First-principles data

formula & case & functional & remark & ΔE$_{seg}$,FS from substitutional bulk Mo, minimum-energy site on either fracture surface, negative if bound [eV] \\
\hline
Ni segregated at the Σ5 (310)[001] symmetric tilt grain boundary in bcc Mo & one solute atom per 0.78 nm² & r2SCAN meta-GGA & not checked against measurements & -1.52 \\